| compound | case | functional | remark | Q_Bader of Si (ground state) [e] | Bader atomic charge q(Si) in the core-hole final state, hole charge counted [e] |
|---|---|---|---|---|---|
| alpha-quartz SiO2(0001) bearing 9.7 geminal silanol groups per square nanometer | surface Si atom (bonded to 3 O, and to N of the adsorbate; 1.0 Å below the adsorbate-free surface's top heavy atom) beside reacted NH (turned into H2NO (with OH from the slab, on Si)), coverage 0.70 per nm² | r2SCAN on r2SCAN+rVV10 geometries | other products may be lower | 3.19 | 3.38 |